DFT results

Q: What does r2SCAN+rVV10 give for the reaction Al(NMe3)* + 3 F* → Al vacancy + AlF3(NMe3)(g) at a top Al atom (originally bonded to 3 F and 3 O) on fluorinated α-Al₂O₃(0001), θ(F) = 10.2 nm⁻² (with surface reconstruction, 1.37 nm² surface cell) (remark: not checked against measurements; a state may be metastable; the surface has many rebuilt forms, and lower ones may exist)?
A: The desorption energy of the volatile etch product is 4.50 eV.

Q: What does ωB97M-V//r2SCAN+rVV10 give for the reaction Co(hfac)2* → Co(hfac)2(g) at the added Co atom (originally bonded to 4 Cl) on CoCl₂ (101̄4) with one CoCl₂ unit added (1.49 nm² slab cell) (remark: not checked against measurements; another spin state is close in energy)?
A: The desorption energy of the volatile etch product is 1.52 eV.

Q: What does r2SCAN+rVV10 give for the reaction Cu(CF3COO)* + Cl* → Cu vacancy + CuCl(CF3COO)(g) at a top Cu atom (originally bonded to 4 Cl) on (001) CuCl₂ (1.67 nm² slab cell) (remark: not checked against measurements; a lower magnetic state may exist)?
A: The desorption energy of the volatile etch product is 3.07 eV.

Task: estimate the RPBE//r2SCAN+rVV10 result for the reaction La(CH3COO)2* + Cl* → La vacancy + LaCl(CH3COO)2(g) at a top La atom (originally bonded to 8 Cl) on LaCl3(10-10) (1.96 nm² cell) (remark: not checked against measurements).
Answer: desorption energy of the volatile etch product 2.01 eV

Task: estimate the HSE06-D3(BJ)//r2SCAN+rVV10 result for the reaction MgCl2(N2H4)2* + 2 H* (on O) → Mg vacancy holding 2 H + MgCl2(N2H4)2(g) at a top Mg atom (originally bonded to 5 O) on clean MgO(100) (1.41 nm² slab cell) (remark: not checked against measurements; a state may be metastable).
Answer: desorption energy of the volatile etch product 3.37 eV

Task: estimate the ωB97M-V//r2SCAN+rVV10 result for the reaction Hf(THF)* + 4 F* → Hf vacancy + HfF4(THF)(g) at a top Hf atom (originally bonded to 6 F; already out on the surface, 6.3 Å from its lattice site) on F-terminated m-HfO₂(1̄11) (18.3 F nm⁻²) (with surface reconstruction, 1.31 nm² surface cell) (remark: not checked against measurements; a state may be metastable; the surface has many rebuilt forms, and lower ones may exist; the surface is metastable, as it has a lower form).
Answer: desorption energy of the volatile etch product 3.18 eV

Task: estimate the HSE06-D3(BJ)//r2SCAN+rVV10 result for the reaction AlI* + 2 F* → Al vacancy + AlF2I(g) at a top Al atom (originally bonded to 6 F) on (011̄2) surface of α-AlF₃ at its hexacoordinate site (1.92 nm² slab cell) (remark: not checked against measurements).
Answer: desorption energy of the volatile etch product 5.20 eV